DFT results

gaseous NbI, name: niobium monoiodide by binary-encounter-Bethe (BEB) theory on Hartree-Fock orbitals with an ωB97M-V threshold (remark: not checked against measurements; Hartree-Fock's electronic state may differ from DFT's) => maximum total electron ionization cross section σ$_{max}$ 11.9 Å², E(σ$_{max}$) for electron-impact ionization 52 eV
gaseous GeH2(NHMe2), name: (dimethylamine)dihydridogermanium by binary-encounter-Bethe (BEB) theory on Hartree-Fock orbitals with an ωB97M-V threshold (remark: not checked against measurements) => maximum total electron ionization cross section σ$_{max}$ 12.8 Å², E(σ$_{max}$) for electron-impact ionization 64 eV
gaseous CuH(dmap), name: (1-dimethylamino-2-propoxo)hydridocopper by binary-encounter-Bethe (BEB) theory on Hartree-Fock orbitals with an ωB97M-V threshold (remark: not checked against measurements; Hartree-Fock's electronic state may differ from DFT's) => maximum total electron ionization cross section σ$_{max}$ 18.4 Å², E(σ$_{max}$) for electron-impact ionization 86 eV
gaseous CoCp(C2H4)2, name: (cyclopentadienyl)bis(ethylene)cobalt by binary-encounter-Bethe (BEB) theory on Hartree-Fock orbitals with an ωB97M-V threshold (remark: not checked against measurements; Hartree-Fock's electronic state may differ from DFT's) => maximum total electron ionization cross section σ$_{max}$ 23.9 Å², E(σ$_{max}$) for electron-impact ionization 80 eV
gaseous Zn(OiPr), name: isopropoxozinc by binary-encounter-Bethe (BEB) theory on Hartree-Fock orbitals with an ωB97M-V threshold (remark: not checked against measurements) => maximum total electron ionization cross section σ$_{max}$ 12.3 Å², E(σ$_{max}$) for electron-impact ionization 81 eV
gaseous TiCl4(OH2), name: aquatetrachlorotitanium by binary-encounter-Bethe (BEB) theory on Hartree-Fock orbitals with an ωB97M-V threshold (remark: not checked against measurements; Hartree-Fock's electronic state may differ from DFT's) => maximum total electron ionization cross section σ$_{max}$ 17.2 Å², E(σ$_{max}$) for electron-impact ionization 75 eV
gaseous ZnH2, name: zinc dihydride by binary-encounter-Bethe (BEB) theory on Hartree-Fock orbitals with an ωB97M-V threshold (remark: not checked against measurements) => maximum total electron ionization cross section σ$_{max}$ 3.86 Å², E(σ$_{max}$) for electron-impact ionization 72 eV
gaseous IrI(CO)3, name: tricarbonyliodoiridium by binary-encounter-Bethe (BEB) theory on Hartree-Fock orbitals with an ωB97M-V threshold (remark: not checked against measurements; Hartree-Fock's electronic state may differ from DFT's) => maximum total electron ionization cross section σ$_{max}$ 17.6 Å², E(σ$_{max}$) for electron-impact ionization 77 eV
gaseous SnCl4(NH3), name: amminetetrachlorotin by binary-encounter-Bethe (BEB) theory on Hartree-Fock orbitals with an ωB97M-V threshold (remark: not checked against measurements) => maximum total electron ionization cross section σ$_{max}$ 18.3 Å², E(σ$_{max}$) for electron-impact ionization 70 eV
gaseous CF3CH2, name: 2,2,2-trifluoroethyl radical by binary-encounter-Bethe (BEB) theory on Hartree-Fock orbitals with an ωB97M-V threshold => maximum total electron ionization cross section σ$_{max}$ 6.44 Å²
gaseous SeMe(SiH3), name: methyl(silyl)selenium by binary-encounter-Bethe (BEB) theory on Hartree-Fock orbitals with an ωB97M-V threshold (remark: not checked against measurements) => maximum total electron ionization cross section σ$_{max}$ 11.6 Å², E(σ$_{max}$) for electron-impact ionization 62 eV
gaseous ReH, name: rhenium monohydride by binary-encounter-Bethe (BEB) theory on Hartree-Fock orbitals with an ωB97M-V threshold (remark: not checked against measurements; Hartree-Fock's electronic state may differ from DFT's) => maximum total electron ionization cross section σ$_{max}$ 6.25 Å², E(σ$_{max}$) for electron-impact ionization 57 eV
gaseous AsOF3, name: trifluorooxoarsenic by binary-encounter-Bethe (BEB) theory on Hartree-Fock orbitals with an ωB97M-V threshold (remark: not checked against measurements) => maximum total electron ionization cross section σ$_{max}$ 6.54 Å², E(σ$_{max}$) for electron-impact ionization 113 eV
gaseous TiOCl2, name: dichlorooxotitanium by binary-encounter-Bethe (BEB) theory on Hartree-Fock orbitals with an ωB97M-V threshold (remark: not checked against measurements; Hartree-Fock's electronic state may differ from DFT's) => maximum total electron ionization cross section σ$_{max}$ 10.1 Å², E(σ$_{max}$) for electron-impact ionization 78 eV
gaseous FeOCl2, name: dichlorooxoiron by binary-encounter-Bethe (BEB) theory on Hartree-Fock orbitals with an ωB97M-V threshold (remark: not checked against measurements; its ionization threshold is unsure; Hartree-Fock's electronic state may differ from DFT's) => maximum total electron ionization cross section σ$_{max}$ 9.52 Å², E(σ$_{max}$) for electron-impact ionization 81 eV
gaseous AsF3, name: arsenic trifluoride by binary-encounter-Bethe (BEB) theory on Hartree-Fock orbitals with an ωB97M-V threshold (remark: not checked against measurements) => maximum total electron ionization cross section σ$_{max}$ 5.48 Å², E(σ$_{max}$) for electron-impact ionization 112 eV